First-principles data

VFe3O6 (No. 2)
functional: r²SCAN+U
average volume per atom: 11 Å^3/atom